Calculations on V2MoIr (space group No. 123) with MACE-MPA-0 (machine-learned potential) yield a bulk modulus of 239 GPa.
Calculations on BeAg2SnTe4 (space group I-42m) with PET-OMat-S (machine-learned potential) yield a bulk modulus of 41 GPa.
With PET-OMat-S (machine-learned potential), we obtain for Ti2MoSn (space group P4/mmm) a bulk modulus of 133 GPa.
Calculations on ZrSn2Se6 (space group No. 12) with r2SCAN+D3(BJ) yield a bulk modulus of 31 GPa.